Compound & Symmetry & Functional & Mean Bader basin volume (La) [Å³] & Mean Bader basin volume (Au) [Å³] \\
\hline
tetragonal Au$_2$La & #141 & r2SCAN & 22.3 & 26.8 \\